When Y₄MgCu (No. 216) is calculated with r2SCAN meta-GGA, the calculated band gap is 0.00 eV. We ran HSE06 hybrid DFT on BaZn₇O₈ (No. 156) and found that its energy of formation is -1.58 eV/atom.